Calculated properties

wurtzite MgTe, Sr_Mg, 1 in 24 | DFT-PBEsol | theoretical largest eigenvalue gap in the neighborhood of the Fermi level: 2.303 eV | theoretical HOMO-LUMO gap: 2.303 eV; vs measured: undoped MgTe (β, wurtzite, P63mc): band gap = 3.49 eV (direct)
cesium rubidium sodium sulfide CsRbNa₂S₂ (P4mm) | HSE12 | theoretical largest eigenvalue gap in the neighborhood of the Fermi level: 3.680 eV | theoretical HOMO-LUMO gap: 3.680 eV
Mo₂SSe₂Te (P3m1) | DFT-HSE06 | theoretical largest eigenvalue gap in the neighborhood of the Fermi level: 0.840 eV | theoretical HOMO-LUMO gap: 0.840 eV
cinnabar-type HgSe (P3221) | r2SCAN+D3(BJ) | theoretical largest eigenvalue gap in the neighborhood of the Fermi level: 1.069 eV | theoretical HOMO-LUMO gap: 1.069 eV; vs measured: HgSe (F-43m): band gap = 0.0 eV (zero-gap material)
gittinsite (ZrCaSi₂O₇) | HISS | theoretical largest eigenvalue gap in the neighborhood of the Fermi level: 7.597 eV | theoretical HOMO-LUMO gap: 7.597 eV
CaTiO3 (Imma), Se substituting for O (4-fold site), 1 in 24 | DFT-HSE06 | theoretical largest eigenvalue gap in the neighborhood of the Fermi level: 2.924 eV | theoretical HOMO-LUMO gap: 2.924 eV; vs measured: undoped CaTiO3 (perovskite, Pnma): band gap = 3.5 eV (approximate)
Rb2MgZnF6 (P4/mmm), Ga substituting for Zn, 1 in 4 | evGW@r2SCAN | theoretical largest eigenvalue gap in the neighborhood of the Fermi level: 5.709 eV | theoretical HOMO-LUMO gap: 3.953 eV
yttrium scandium nitride Y₃Sc₅N₈ (C2/m), neutral Cuᵢ, 32-atom cell | DFT-HSE06 | theoretical largest eigenvalue gap in the neighborhood of the Fermi level: 0.729 eV | theoretical HOMO-LUMO gap: 0.000 eV
scandium aluminum oxide Sc₃AlO₆ (Cmc2₁), S_O (site 2 of 4), 8.33% S | DFT-HSE06 | theoretical largest eigenvalue gap in the neighborhood of the Fermi level: 5.221 eV | theoretical HOMO-LUMO gap: 5.221 eV
In2Si2O7 (Fd-3m), Nb substituting for Si, 1 in 8 | DFT-PBEsol | theoretical largest eigenvalue gap in the neighborhood of the Fermi level: 1.486 eV | theoretical HOMO-LUMO gap: 0.000 eV
Ca5As4P4 (C2/m), neutral As vacancy, 26-atom cell | v2-sregTM | theoretical largest eigenvalue gap in the neighborhood of the Fermi level: 0.816 eV | theoretical HOMO-LUMO gap: 0.000 eV
InSiTe₃ (P3̄1m), Co_Te, 1 in 18 | DFT-HSE06 | theoretical largest eigenvalue gap in the neighborhood of the Fermi level: 0.336 eV | theoretical HOMO-LUMO gap: 0.336 eV | net μ_spin per cell: 1 μ_B | largest on-site spin moment: 1.806 μ_B
lead titanium tin oxide Pb₃TiSn₂O₉ (P3m1), neutral V_Pb (site 1 of 3), 30-atom cell | DFT-r2SCAN | theoretical largest eigenvalue gap in the neighborhood of the Fermi level: 2.737 eV | theoretical HOMO-LUMO gap: 0.000 eV
magnesium cadmium zinc selenide MgCd₂ZnSe₄ (P4̄2m), neutral V_Se, 32-atom cell | DSH | theoretical largest eigenvalue gap in the neighborhood of the Fermi level: 2.731 eV | theoretical HOMO-LUMO gap: 2.731 eV
indium gallium arsenide In₅Ga₂As₇ (P1) | DFT-HSE06 | theoretical largest eigenvalue gap in the neighborhood of the Fermi level: 0.525 eV | theoretical HOMO-LUMO gap: 0.525 eV
triclinic CaGe₂O₅, Cr_Ca, 1 in 4 | DFT-HSE06 (remark: doubtful) | theoretical largest eigenvalue gap in the neighborhood of the Fermi level: 2.426 eV
rubidium chromium chloride RbCrCl₃ (C2/c), Sb_Cr (site 2 of 2), 1 in 8 | DFT-HSE06 (remark: not the ground state) | theoretical largest eigenvalue gap in the neighborhood of the Fermi level: 2.020 eV | theoretical HOMO-LUMO gap: 2.020 eV | net μ_spin per cell: 29 μ_B | largest on-site spin moment: 3.603 μ_B
triclinic W₂La₂O₉, Gd_La (site 1 of 2), 1 in 4 | PBEsol+SOC | theoretical largest eigenvalue gap in the neighborhood of the Fermi level: 2.477 eV | theoretical HOMO-LUMO gap: 2.477 eV
Ca3Al3Si2NbO14 (P321), Ga substituting for Al, 1 in 6 | DFT-HSE06 | theoretical largest eigenvalue gap in the neighborhood of the Fermi level: 5.628 eV | theoretical HOMO-LUMO gap: 5.628 eV
SnCa₂GeTe₄ (P2/m) | DFT-HSE06 | theoretical largest eigenvalue gap in the neighborhood of the Fermi level: 1.611 eV | theoretical HOMO-LUMO gap: 1.611 eV
Al₂In₄P₅Sb (P1), Sn_P (site 4 of 5), 1 in 10 | DFT-r2SCAN (remark: doubtful: the moment doesn't fit the electron count, so bands are partly filled on this k-mesh) | theoretical largest eigenvalue gap in the neighborhood of the Fermi level: 0.344 eV | theoretical HOMO-LUMO gap: 0.000 eV
full-Heusler AuBa₂Sb | CAM-B3LYP | theoretical largest eigenvalue gap in the neighborhood of the Fermi level: 3.299 eV | theoretical HOMO-LUMO gap: 3.299 eV
CoB2O4 (C2/c), Sb substituting for Co, 12.5% Sb | DFT-HSE06 (remark: not the ground state) | theoretical largest eigenvalue gap in the neighborhood of the Fermi level: 1.669 eV | theoretical HOMO-LUMO gap: 1.669 eV | net μ_spin per cell: 20 μ_B | largest on-site spin moment: 2.711 μ_B
delafossite AlCuO₂ (R3̄m) | HISS | theoretical largest eigenvalue gap in the neighborhood of the Fermi level: 4.493 eV | theoretical HOMO-LUMO gap: 4.493 eV